Formula; Symmetry; Method; Theoretical onset above band gap [eV]; Onset of direct absorption at 10 per μm [eV]; Direct absorption at 589 nm [per μm]; Efficiency of an ideal solar cell 0.5 μm thick by direct absorption [%]
PdGeTe₃; C2/m, no. 12; r2SCAN+rVV10 shifted to the HSE06 gap; 0.41; 1.52; 41; 18.0
Sr₆MgW₄O₁₈; P1, no. 1; r2SCAN+U shifted to the HSE06 gap; 0.06; 3.60; 1.9; 13.8
YbHAt; P4/nmm, no. 129; r2SCAN shifted to the HSE06 gap + SOC; 0.15; 2.25; 3.1; 19.9
β-PdCl2; R-3; r2SCAN+rVV10 shifted to the HSE06 gap; 0.15; 2.76; 0.00; 8.9